## pyrite-type CdS<sub>2</sub>
HSE06@PBE results
theoretical smallest direct gap: 2.514 eV

## lead zirconate titanate 50/50 (Pb<sub>2</sub>ZrTiO<sub>6</sub>) (space group No. 160), -2% uniaxial strain along [0001]
PET-MAD-S 1.6 (machine-learned potential) results
E<sub>strain</sub>: 2.952 meV per atom
uniaxial tensile stress (negative in compression): -3.491 GPa